Calculations on BaLi2O2 (space group I41/amd, no. 141) with r²SCAN yield a density of 3.842 g/cm³, a mean distance to the nearest neighbour of 1.978 Å, a lattice constant a of 5.580 Å, a lattice constant c of 10.17 Å and a mean distance from the Li site to its 2 nearest neighbours of 1.806 Å.
Calculations on Sr2Nb3O8 (space group C2/m) with r²SCAN yield a density of 5.186 g/cm³, a mean distance to the nearest neighbour of 2.076 Å, a lattice constant a of 12.31 Å, a lattice constant b of 6.172 Å, a lattice constant c of 5.275 Å and a β of the conventional cell of 111.7 °.
Calculations on SrPbTe2 (space group P4/mmm, no. 123) with GGA-PBEsol yield a density of 6.553 g/cm³, a mean distance to the nearest neighbour of 3.265 Å, a lattice constant a of 4.620 Å, a lattice constant c of 6.530 Å and a mean distance from the Sr site to its 6 nearest neighbours of 3.266 Å.
With r²SCAN, we obtain for SrLa3Mg4 (space group I41/amd, no. 141) a density of 3.816 g/cm³, a mean distance to the nearest neighbour of 3.453 Å, a lattice constant a of 8.014 Å and a lattice constant c of 16.30 Å.
With r²SCAN, we obtain for Zr2Ir2SnAl (space group P-6m2, no. 187) a density of 11.11 g/cm³, a mean distance to the nearest neighbour of 2.717 Å, a lattice constant a of 4.596 Å, a lattice constant c of 5.822 Å and a mean distance from the Sn site to its 11 nearest neighbours of 2.913 Å.
With r²SCAN, we obtain for ZrO2 (space group C2/m, no. 12) a density of 4.584 g/cm³, a mean distance to the nearest neighbour of 2.008 Å, a lattice constant a of 13.27 Å, a lattice constant b of 3.987 Å, a lattice constant c of 7.063 Å and a β of the conventional cell of 107.2 °. Measurements on ZrO2 (phase not stated) find a density of 5.76 g/cm³.
With HSE, we obtain for BaBe2NiB2O6F2 (space group P-3) a density of 4.373 g/cm³, a mean distance to the nearest neighbour of 1.592 Å, a lattice constant a of 4.574 Å, a lattice constant c of 7.746 Å and a mean distance from the Ni site to its 6 nearest neighbours of 2.098 Å.
Calculations on Si2SnGe (space group C2/m, no. 12) with r²SCAN (remark: doubtful: a label or description may not fit the structure that was computed) yield a density of 3.917 g/cm³, a mean distance to the nearest neighbour of 2.544 Å and a mean distance from the Sn site to its 4 nearest neighbours of 2.794 Å.
With r²SCAN, we obtain for Be3MoN3 (space group Cmcm, no. 63) a density of 3.875 g/cm³, a mean distance to the nearest neighbour of 1.730 Å, a lattice constant a of 7.864 Å, a lattice constant b of 11.68 Å, a lattice constant c of 3.079 Å and a mean distance from the Be site to its 5 nearest neighbours of 1.881 Å.
With r2SCAN+D3(BJ), we obtain for Ni3Nb2S8 (space group P-3m1, no. 164) (remark: not the ground state) a density of 3.972 g/cm³, a mean distance to the nearest neighbour of 2.315 Å, a lattice constant a of 7.155 Å, a lattice constant c of 5.831 Å and a mean distance from the Ni site to its 4 nearest neighbours of 2.443 Å.
Calculations on MoOCl4 (space group I4, no. 79) with r2SCAN+rVV10 yield a density of 3.081 g/cm³, a mean distance to the nearest neighbour of 2.093 Å, a lattice constant a of 8.273 Å, a lattice constant c of 3.997 Å and a mean distance from the Mo site to its first shell of neighbours of 1.695 Å.
Calculations on MoPt5 (space group P4/mmm, no. 123) with GGA-PBEsol yield a density of 19.77 g/cm³, a mean distance to the nearest neighbour of 2.732 Å, a lattice constant a of 2.739 Å, a lattice constant c of 12.00 Å and a mean distance from the Mo site to its 12 nearest neighbours of 2.730 Å.
Calculations on LiLuO2 (space group I41/amd, no. 141) with r²SCAN yield a density of 7.475 g/cm³, a mean distance to the nearest neighbour of 2.198 Å, a lattice constant a of 4.370 Å, a lattice constant c of 9.953 Å and a mean distance from the Lu site to its 6 nearest neighbours of 2.216 Å. In experiments on it, a = 4.37, c = 9.9 Å (tetragonal, powder).
With r2SCAN+rVV10, we obtain for HfZrS2Se2 (space group P3m1, no. 156) a density of 5.670 g/cm³ and a mean distance to the nearest neighbour of 2.596 Å.
With r²SCAN, we obtain for RuAl5 (space group P-3m1, no. 164) a density of 4.256 g/cm³, a mean distance to the nearest neighbour of 2.682 Å, a lattice constant a of 2.850 Å, a lattice constant c of 13.09 Å and a mean distance from the Ru site to its 6 nearest neighbours of 2.539 Å.
With GGA-PBEsol, we obtain for TiMnPd6 (space group P4/mmm, no. 123) a density of 10.70 g/cm³, a mean distance to the nearest neighbour of 2.719 Å, a lattice constant a of 3.858 Å, a lattice constant c of 7.730 Å and a mean distance from the Ti site to its 12 nearest neighbours of 2.720 Å.
With HSE, we obtain for elpasolite Cs2AgBiCl6 ((001) in-plane biaxial strain of -1.5%) a density of 4.149 g/cm³, a mean distance to the nearest neighbour of 2.906 Å, a shortest distance from Ag to its first shell of neighbours of 2.675 Å, a longest distance from Ag to its first shell of neighbours of 2.824 Å and a strain normal to the (001) plane of 1.548 %.
With r²SCAN, we obtain for Mo2Ge (space group P-31m, no. 162) a density of 7.862 g/cm³, a mean distance to the nearest neighbour of 2.408 Å, a lattice constant a of 5.817 Å and a mean distance from the Ge site to its 6 nearest neighbours of 2.556 Å.
Calculations on YbAu3B2 (space group P6/mmm, no. 191) with r²SCAN yield a density of 14.18 g/cm³, a mean distance to the nearest neighbour of 2.466 Å, a lattice constant a of 5.733 Å, a lattice constant c of 3.231 Å and a mean distance from the Au site to its 4 nearest neighbours of 2.313 Å.
Calculations on Ag3CuAl2 (space group Amm2, no. 38) with GGA-PBEsol yield a density of 8.008 g/cm³, a mean distance to the nearest neighbour of 2.686 Å, a lattice constant a of 4.411 Å, a lattice constant b of 2.980 Å, a lattice constant c of 13.92 Å and a mean distance from the Al site to its 12 nearest neighbours of 2.791 Å.
Calculations on CaMgTa4O10 (space group Amm2, no. 38) with r²SCAN yield a density of 6.605 g/cm³, a mean distance to the nearest neighbour of 1.926 Å, a lattice constant a of 11.54 Å, a lattice constant b of 3.903 Å, a lattice constant c of 10.58 Å and a mean distance from the Ta site to its first shell of neighbours of 1.771 Å.
Calculations on Pb3Cl2Br4 (space group P-3m1, no. 164) with r2SCAN+rVV10 yield a density of 5.646 g/cm³, a mean distance to the nearest neighbour of 2.997 Å, a lattice constant a of 4.544 Å, a lattice constant c of 16.65 Å and a mean distance from the Pb site to its 6 nearest neighbours of 3.013 Å.
With GGA-PBEsol, we obtain for La2YBiO4Te2 (space group Amm2, no. 38) a density of 7.287 g/cm³, a mean distance to the nearest neighbour of 2.511 Å, a lattice constant a of 5.677 Å, a lattice constant b of 5.678 Å, a lattice constant c of 12.65 Å and a mean distance from the Y site to its 4 nearest neighbours of 2.241 Å.
With r²SCAN, we obtain for Ca2Sc3O6 (space group C2/m, no. 12) a density of 3.659 g/cm³, a mean distance to the nearest neighbour of 2.168 Å, a lattice constant a of 5.483 Å, a lattice constant b of 9.474 Å, a lattice constant c of 5.727 Å and a β of the conventional cell of 108.4 °.
Calculations on FePtGa2 (space group P4/mmm) with GGA-PBEsol yield a density of 12.32 g/cm³, a mean distance to the nearest neighbour of 2.587 Å, a lattice constant a of 4.016 Å, a lattice constant c of 3.263 Å and a mean distance from the Pt site to its 8 nearest neighbours of 2.587 Å.
With r²SCAN, we obtain for In2SnS (space group Cm, no. 8) a density of 4.921 g/cm³ and a mean distance to the nearest neighbour of 2.695 Å.
Calculations on K4Ge4As2SbP (space group Cm, no. 8) with r²SCAN yield a density of 3.711 g/cm³, a mean distance to the nearest neighbour of 2.796 Å, a lattice constant a of 25.98 Å, a lattice constant b of 3.930 Å, a lattice constant c of 6.806 Å and a β of the conventional cell of 105.1 °.
With GGA-PBEsol, we obtain for VNiSb (space group P63/mmc, no. 194) a density of 8.840 g/cm³, a mean distance to the nearest neighbour of 2.559 Å, a lattice constant a of 4.314 Å, a lattice constant c of 5.392 Å and a mean distance from the Sb site to its 9 nearest neighbours of 2.688 Å.
With r²SCAN, we obtain for CaFeIrGe2 (space group C2, no. 5) a density of 8.172 g/cm³, a mean distance to the nearest neighbour of 2.576 Å, a lattice constant a of 5.783 Å, a lattice constant b of 17.06 Å, a lattice constant c of 6.085 Å and a β of the conventional cell of 118.3 °.
Calculations on MnW5 (space group Cmmm, no. 65) (↑↓↑↓ spin stacking of (110) planes) with GGA-PBEsol yield a density of 18.05 g/cm³ and a mean distance to the nearest neighbour of 2.655 Å.
With GGA-PBEsol, we obtain for Nb3Ru4Ni (space group I4/mmm) a density of 10.50 g/cm³, a mean distance to the nearest neighbour of 2.614 Å, a lattice constant a of 4.412 Å, a lattice constant c of 12.05 Å and a mean distance from the Ni site to its 14 nearest neighbours of 2.834 Å.
Calculations on Mg2HgSe3 (space group C2/m, no. 12) with r²SCAN yield a density of 6.184 g/cm³, a mean distance to the nearest neighbour of 2.770 Å, a lattice constant a of 20.50 Å, a lattice constant b of 3.931 Å, a lattice constant c of 6.861 Å and a β of the conventional cell of 109.3 °.